{"compound": "Al vacancy near the pseudomorphic Al0.25Ga0.75N/GaN(0001) interface", "system": "4.2 Å into Al0.25Ga0.75N off interface 1, where GaN presents its Ga face (0001) to Al0.25Ga0.75N, 4×N coordination", "method": "HSE06", "remark": "one site in one model; this method missed its lab check", "Et − Ev (-1/-2), Al0.25Ga0.75N [eV]": 1.99, "trap level (-1/-2) below EC of Al0.25Ga0.75N [eV]": 1.72, "Et − Ev (-2/-3), GaN [eV]": 2.13, "trap level (-2/-3) below EC of GaN [eV]": 1.08, "Et − Ev (-2/-3), Al0.25Ga0.75N [eV]": 2.30, "trap level (-2/-3) below EC of Al0.25Ga0.75N [eV]": 1.41}
{"compound": "Si(100)(2×1) with two Cl atoms per dimer (one on each Si)", "system": "etch step FNO(g) → F (held as an anion, near the surface but with no covalent bond to it) + NO (near the surface, with no covalent bond to it), with none of the surface's bonds parted, where the NO is held as a cation (the first reaction of FNO near the Si-Si back bond of (*Si)2(*SiCl)SiCl), 1.18 nm² surface cell", "method": "transition-state theory on HSE06-D3(BJ)//r2SCAN+rVV10 with a CCSD(T) cluster correction", "remark": "r2SCAN+rVV10 missed its lab check on barriers; a lower path may exist; another bond may react more easily; the saddle may be that of another motion", "log10(r/s⁻¹) for barrier crossing per vacant site from the gas at 1 Torr and 25 °C": 1.0, "log10(r/s⁻¹) for barrier crossing per vacant site from the gas at 1 Torr and 250 °C": 1.3, "log10(r/s⁻¹) for barrier crossing per vacant site from the gas at 1 Torr and 600 °C": 1.7}
{"compound": "non-crystalline Ta2O5 with 4.7 surface OH per nm²", "system": "reaction O-Zr(NMe2)3* + H2O → O-Zr(NMe2)2(OH)* + HNMe2 (co-reactant's ligand exchange; following O-H* + Zr(NMe2)4 → O-Zr(NMe2)3* + HNMe2; the grafted Zr is bonded to two O and one OH of the surface), 1.27 nm² surface cell", "method": "ωB97M-V//r2SCAN+rVV10", "remark": "not checked against measurements; one patch of a glass that a learned potential made; the reference surface relaxed to a lower form; the starting fragment isn't quite the equation's", "E_ads before reaction (negative = bound) [eV]": -0.72, "E_rxn at the most stable site found (separated products vs. separated reactants) [eV]": -0.64}
{"compound": "atomic H adsorbate on Si-terminated CoSi2(111) with a preadsorbed Si density of 6.1 per nm²", "system": "surface cell area 1.49 nm²", "method": "r2SCAN+rVV10//rev-vdW-DF2", "remark": "the same calculation in rev-vdW-DF2 missed its lab check on clean surfaces; the surface itself rearranges", "formation energy referenced to gas-phase H2 [eV]": -0.81}
{"compound": "amorphous mixed oxide of indium, gallium and zinc in the atomic proportions 1:3:6", "system": "In atom (with a share of the trapped electrons; neighbours O at 2.14, 2.18 and 2.23 Å; nearest metal Ga at 2.65 Å; 2.83 Å from the defect) at interstitial H (charge -1; as a hydroxyl; nearest metals Zn at 2.6 Å, Zn at 2.6 Å, Zn at 2.6 Å, Ga at 2.7 Å and Zn at 2.7 Å)", "method": "LAK on r2SCAN geometries", "remark": "such values missed their lab check, which had only other elements; a learned potential made the glass; metals trap two of the electrons, and in HSE06 such forms are almost never as stable as charge +1; includes a lasting rearrangement of the glass", "C_Q (e²qQ/h) of ¹¹⁵In [MHz]": 303, "electric-field-gradient (EFG) asymmetry η": 0.81}
{"compound": "zircon-type HfSiO4", "system": "Fe_{Hf} center, total magnetic moment 6 μB for q = 0 and 5 μB for q = -1", "method": "DD-r2SCAN + one-dimensional multiphonon theory with HSE06 coupling", "remark": "the spin is unsure; from an extrapolated curve; near or past the s-wave limit, so it only shows fast capture; such values missed their lab check badly, and real capture can be far faster", "direct MPE hole capture cross section at 300 K (initial charge -1) [cm²]": 1.2e-13}
{"compound": "alpha-phase Al2O3 with a clean exposed (1-102) plane", "system": "ordered monolayer of the sulfonic acid C10H5F17O3S (R-SO3H → RSO3* + H*, R = 1H,1H,2H,2H-perfluorodecyl, H* on a surface anion), grafting density 2.74 molecules/nm², 2 per simulation cell", "method": "r2SCAN+rVV10 on rev-vdW-DF2 geometries", "remark": "this kind of calculation missed its lab check; such changes were mostly too negative", "ΔΦ (vacuum level shift, no band bending) [eV]": 0.25}
{"compound": "Ni at the fcc Cu Σ7 (321)[-111] symmetric tilt GB", "system": "A = 0.96 nm² per solute", "method": "r²SCAN", "remark": "not checked against measurements", "energy change on moving the solute from a substitutional site in bulk Cu to its most stable site on either fracture surface [eV]": 0.00}